* CuPdAu10 (space group C2/m): r2SCAN meta-GGA (remark: doubtful: it includes the strain energy of another functional's geometry) mixing energy relative to PdAu5 and CuAu5 in the Cmmm structure 6.667 meV/atom